Simulation summary

Formula & System & Theory & Remark & Result \\
\hline
clean Cu(111) & ordered monolayer of the alkyne C20H38 (R-C≡CH → RCC* + ½ H2, R = octadecyl), 4.55 molecules per nm², 1 per cell & rev-vdW-DF2 & not checked against measurements & average reaction energy per adsorbate (uncoated surface and gas as reference, negative = favourable) -2.13 eV; monolayer formation energy per unit area from the uncoated surface and the gas (negative if favourable) -9.7 eV/nm²; WF of the uncoated surface 5.09 eV \\
bare monoclinic HfO2(-111) & ordered monolayer of the carboxylic acid C7H6O2 (R-COOH → RCOO* + H*, R = phenyl, H* on a surface anion), 4.58 molecules per nm², 2 per cell & BEEF-vdW on rev-vdW-DF2 geometries & not checked against measurements & average reaction energy per adsorbate (uncoated surface and gas as reference, negative = favourable) -1.91 eV \\
clean α-Al2O3(0001) surface & ordered monolayer of the phosphonic acid C4H11O3P (R-PO(OH)2 → RPO3H* + H*, R = butyl, H* on a surface anion), 3.41 molecules per nm², 2 per cell & optB88-vdW on rev-vdW-DF2 geometries & not checked against measurements; protons moved, so the layer isn't quite the equation's product; includes a rearrangement of the surface & average reaction energy per adsorbate (uncoated surface and gas as reference, negative = favourable) -4.11 eV \\
clean Ru(0001) & ordered monolayer of the thiol C11H24S (R-SH → RS* + ½ H2, R = undecyl), 3.97 molecules per nm², 1 per cell & rev-vdW-DF2 & not checked against measurements & average reaction energy per adsorbate (uncoated surface and gas as reference, negative = favourable) -3.03 eV; monolayer formation energy per unit area from the uncoated surface and the gas (negative if favourable) -12.0 eV/nm²; WF of the uncoated surface 5.34 eV \\
clean W(110) & ordered monolayer of the alkyne C12H5F17 (R-C≡CH → RCC* + ½ H2, R = 1H,1H,2H,2H-perfluorodecyl), 2.36 molecules per nm², 1 per cell & BEEF-vdW on rev-vdW-DF2 geometries & not checked against measurements & average reaction energy per adsorbate (uncoated surface and gas as reference, negative = favourable) -4.18 eV; WF of the uncoated surface 5.07 eV \\
bare TiN(100) surface & ordered monolayer of the thiol C2H6S (R-SH → RS* + ½ H2, R = ethyl), 3.2 molecules per nm², 2 per cell & r2SCAN+rVV10 on rev-vdW-DF2 geometries & not checked against measurements & average reaction energy per adsorbate (uncoated surface and gas as reference, negative = favourable) -1.40 eV; WF of the uncoated surface 2.79 eV \\